Calculated properties

SiF3* dissociation to SiF2* + F* over the hexagonal MoSi2(10-11) surface with Si termination by r2SCAN+rVV10//rev-vdW-DF2 (remark: not checked against measurements) → ΔE of reaction with adsorbates at infinite separation -0.03 eV
Ru(0001), with a quarter layer of O in hcp hollows (2×2), O atom (bonded to Mo) of intact adsorbed MoO2Cl2, coverage 0.99 per nm² by PBEsol ΔSCF on r2SCAN+rVV10 geometries (remark: not checked against measurements; at best metastable, as a reacted form is lower) → ΔE_B(O 1s) relative to Mo-bonded O in MoO2Cl2 gas with the surface's pre-adsorption work function added -3.18 eV
the gas-phase dissociation SiCl2(NMe3) → SiCl(NMe3) + Cl by CCSD(T)//ωB97X-D3(BJ) (remark: not checked against measurements) → BDE(0 K) 4.42 eV
gas-phase abstraction Ir(MeCp)(cod) + H → Ir(cyclo[C(CH2)CHCHCHCH])(cod) + H2, cod: 1,5-cyclooctadiene by transition-state theory with Eckart tunneling on PBE0-D3(BJ)//ωB97X-D3(BJ) (remark: not checked against measurements) → log₁₀[k_∞(100 °C)/(cm³ molec⁻¹ s⁻¹)] -13.0, log₁₀[k_∞(200 °C)/(cm³ molec⁻¹ s⁻¹)] -12.6, log₁₀[k_∞(300 °C)/(cm³ molec⁻¹ s⁻¹)] -12.4, log₁₀[k_∞(400 °C)/(cm³ molec⁻¹ s⁻¹)] -12.1
amorphous InGaZnO4 with 6.9 OH per nm², etch step *In + *OH + HF(g) + NH3(g) → *In-F + H2O(g) + NH3(g) (HF turning OH into H2O, with NH3 as the proton's relay, with its F going to In), 1.16 nm² cell by RPBE//r2SCAN+rVV10 (remark: not checked against measurements; a better way to the gas may need less; one patch of a glass that a learned potential made; other bonds change too; the surface is metastable, as it has a lower form) → combined desorption energy of the two gas-phase products 0.60 eV
the reaction cyclo[C(CHCH2)CHCHCHCH]* + O* → cyclo[C(CHCH)CHCHCHCH]* + OH* on Rh(111) by r2SCAN+rVV10//rev-vdW-DF2 (remark: not checked against measurements; the slab's lower magnetic state isn't used) → ΔE of reaction with adsorbates at infinite separation 0.21 eV
wurtzite AlN with Li on 2.08% of the cation sites and Hf on 4.17% of the cation sites, stress-free, one quasi-random Al45Hf2LiN48 cell, single domain by r2SCAN+rVV10 → piezoelectric tensor component e33 at fixed internal coordinates -0.44 C/m2, internal-strain contribution to the piezoelectric constant e33 2.16 C/m2, clamped-ion elastic stiffness constant c33 454 GPa
alpha-Al2O3 in R-3c, Mg on Al's site next to a vacancy of O, charge 0, spin 1/2, about C1 symmetry, nucleus: O with 4 Al at 1.88 to 1.96 Å, 4.2 Å from the atom with the most spin by DD-PBE0 on HSE06 geometries → a_iso(¹⁷O) -28.2 MHz, ¹⁷O dipolar hyperfine coupling T (A∥ = a_iso + 2T) -4.90 MHz, eQV_zz/h at the ¹⁷O nucleus 2.75 MHz, net spin within the atom's Voronoi cell 0.038 electrons
gaseous In(allyl)3, name: tris(allyl)indium by r2SCAN-D4//ωB97X-D3(BJ) (remark: not checked against measurements) → vertical ionization potential 7.29 eV, adiabatic ionisation energy 6.81 eV, vertical electron affinity 0.34 eV, EA_adiab 1.21 eV, E(neutral) − E(anion) at the anion's equilibrium geometry 1.61 eV
Si, Mo_{i} defect, charge +1, spin 1/2, about C3v symmetry, nucleus: Si with 4 Si at 2.35 to 2.36 Å, 4.52 Å from the atom with the most spin, mean of 3 alike by r2SCAN on HSE06 geometries (remark: sensitive to the k-mesh) → net spin within the atom's Voronoi cell 0.002 electrons
aqueous cleavage of the Ge-O bond of Ge(GeH3)3-OH (a cluster model of germanium) by HF2⁻, 3 added explicit waters, c(etchant) = 1 mol/L, along the associative path by ωB97M-V/SMD//B3LYP-D4 (remark: this method missed its lab check) → Gibbs free energy change from the separated reactants to the product complex at 25 °C 4.2 kJ mol⁻¹
the gas-phase abstraction Ru(chd)(CO)3 + Cl → Ru(cyclo[CH2CHCHCHCHCH])(CO)3 + HCl, chd: 1,3-cyclohexadiene by ωB97X-D3(BJ) → reacting C-H bond length in reactant 1 1.10 Å, C-H Mayer BO (reacting bond, reactant 1) 0.94, Ru Hirshfeld charge (first reactant) 0.28 e, partial charge on the reacting carbon atom of the first reactant (Hirshfeld) -0.08 e